Crystal, Symmetry, Method, Result
TlGaAs₂, I4̄2d, r²SCAN+rVV10, average volume per atom 26.0 Å³ per atom
LiAgTe₂, Pnma, r²SCAN+rVV10 with independent particles and HSE06's gap, high-frequency dielectric constant ε_∞ in the independent-particle approximation 11.63; spread of the absorption onset energy E_onset between polarisations 0.30 eV; theoretical maximum solar cell efficiency for a film 30 nm thick 15.6 %; absorption coefficient at 589 nm 22.07 per μm
SrLuPd, P6̄2m, r²SCAN, calculated density 7.42 g/cm^3; ΔE vs. competing phases 194 meV/atom; cohesive energy 3.85 eV atom⁻¹; electronic density of states at the Fermi level N(E_F) 0.96 per eV per atom
BiInF6, R-3, r²SCAN+rVV10, magnetic moment 0.00 μB per atom